First-principles data

Compound	Symmetry	System	Theory	Remark	Result
clean (10-10) surface of AlN	-	surface N atom (bonded to 3 Al, and to Zr of the adsorbate; 0.1 Å above the adsorbate-free surface's top heavy atom) beside reacted ZrCp(NMe2)3 (split into C9H17N2Zr (on Al and N) and C2H6N (on Al)), adsorbate coverage of 0.59 per nm²	r2SCAN on r2SCAN+rVV10 geometries	other products may be lower	Bader effective charge of nitrogen in the ground state -2.24 e; Bader charge of N with the core hole (hole charge included) -1.70 e
C1 Si1	F-43m, cubic	Na_i at the C core of the Lomer edge dislocation, Burgers vector 1/2⟨110⟩, line along ⟨110⟩, glide plane (001), core structure: 5/7 ring, one defect per 12.3 Å of line	dielectric-dependent r2SCAN hybrid on r2SCAN geometries	the same calculation in r2SCAN missed its lab check in Si; the crystal between the cell's cores is strongly sheared	segregation energy to the dislocation for charge state +1, sign chosen so that positive means attraction 4.93 eV
aqueous [Zr(C2H5O2)(OH)(H2O)5]²⁺	-	capped octahedral, singlet, ligand bound by 1 alcohol O, protonated at alcohol O; ligand, in any protonation state: ethylene glycol	ωB97M-V/SMD//B3LYP-D4 with 12 explicit outer waters	-	total outer-water charge (IAO) 0.47 e
polar orthorhombic (Pca21) HfO2 with Tm on 6.25% of the cation sites and compensating vacancies on 1.56% of the O sites	-	stress-free, one quasi-random Hf30Tm2O63 cell	r2SCAN+rVV10	not checked against measurements	arithmetic mean of the Voigt and Reuss bulk moduli 222 GPa; shear modulus (Voigt–Reuss–Hill average) 111 GPa
amorphous In-Zn mixed oxide with a molar In-to-Zn ratio of 2:1	-	H atom (neighbours In at 1.92 Å (which has 5 O), In at 1.97 Å (5 O), In at 2.22 Å (5 O); nearest O at 2.66 and 2.71 Å) at interstitial H (charge -1; as H on metal; nearest metals In at 1.9 Å, In at 2.0 Å, In at 2.2 Å, In at 3.0 Å and Zn at 3.3 Å)	LAK on r2SCAN geometries	such values missed their lab check, which had only other elements; a learned potential made the glass; usually not the lowest form at this charge; includes a lasting rearrangement of the glass	²H quadrupolar coupling constant (C_Q) 0.054 MHz; EFG asymmetry parameter η 0.45
amorphous W36Si54C10 (a-W36Si54C10)	-	melted and then quenched	GGA-PBEsol	a learned potential made the glass	D(EF) 0.39 states/(eV atom)
amorphous 1:2:1 indium-gallium-zinc oxide	-	In atom (bonded to 5 O; to 6 O without the defect; 3.36 Å from the defect) at an O vacancy (charge 0; the missing O was bonded to 1 In and 2 Ga; nearest metals Ga at 1.4 Å, Ga at 1.5 Å, In at 3.3 Å, In at 3.4 Å and Ga at 3.5 Å)	r²SCAN	such values missed their lab check, which had only other elements; a learned potential made the glass; includes a lasting rearrangement of the glass	indium-115 quadrupolar coupling C_Q -300 MHz; EFG asymmetry parameter η 0.54
interface-adjacent H interstitial in the Al2SiO5/GaN(0001) heterostructure	-	1.8 Å from interface 1 into the amorphous Al2SiO5, Ga-polar (0001) GaN/Al2SiO5, 1 O neighbours in charge state +1, 1 Si in charge state -1, Fermi level at the valence-band maximum of GaN, referenced to H2 molecules	HSE	one site in one model; the H stays a proton, with its electrons on the stack's own atoms; not checked against measurements	ΔEf, charge state 0 1.94 eV
perovskite-type CaTiO3/CaZrO3 superlattice with (111) interfaces	-	alternating 1 and 1 cation planes, zero stress	r2SCAN+rVV10	not checked against measurements	energy of formation from the perovskites, 0.5 CaTiO3 + 0.5 CaZrO3 65.0 meV per formula unit
dissociation of adsorbed SiH3CH3 into adsorbed CH3 and SiH3 on the Si-terminated (111) surface of C54 TiSi2 carrying 8.8 Br atoms per nm²	-	periodic surface cell of 1.36 square nanometres	optB88-vdW//rev-vdW-DF2	the same calculation in rev-vdW-DF2 missed its lab check on clean surfaces' barriers; the layer has a lower arrangement that the search missed; the surface itself rearranges; the search may have missed a lower arrangement of the layer; may include a further rebuilding of the surface; the layer is metastable; only an estimate, as no saddle converged	saddle-point energy with respect to the gaseous reactant 2.03 eV
the reaction CH3CH2I* → CH2CH2I* + H* on Rh(111) precovered with 1.9 (EtCp) per nm²	-	1.57 nm² cell	optB88-vdW//rev-vdW-DF2	the same calculation in rev-vdW-DF2 missed its lab check on clean surfaces' barriers; the barrier may be too high, as the path starts above the reactants' lowest state; only an estimate, as no saddle converged; a reactant or product has no intact minimum; the clean surface's cell may differ in width; further bonds break past the saddle	TS energy shift, covered minus clean surface, gas-referenced 1.05 eV
monoclinic HfO2(-111), bare	-	reaction MeOH → OMe* + H* (dissociative adsorption), computational cell spanning 1.31 nm^2	rev-vdW-DF2//r2SCAN+rVV10	not checked against measurements	reactant adsorption energy (negative if bound) -1.40 eV; reaction energy ΔE (separated reactants → product) -1.42 eV